{"compound": "O vacancy with added NH near the interface of HfO2/SiO2 on Si(001) (model 2)", "system": "0.0 Å into the silicon from its upper (001) interface with SiO₂ (interface 1)", "method": "r²SCAN", "remark": "one site in one model; this method missed its lab check", "r(N-H) at charge 0 [Å]": 1.017, "harmonic N-H stretch wavenumber, charge state 0 [cm⁻¹]": 3491, "anharmonic N-H stretch vibration wavenumber, q = 0 [cm⁻¹]": 3347, "harmonic N-D stretch wavenumber at charge state 0 [cm⁻¹]": 2551, "anharmonic N-D stretch wavenumber at charge state 0 [cm⁻¹]": 2473}